First-principles data

1. CGeSi2 (P3m1), (0001) biaxial strain, ε = +0.5%: PET-OMAD-S (machine-learned potential) E(ε) − E(0) 0.397 meV per atom, average in-plane normal stress (+ tensile, − compressive) 0.836 GPa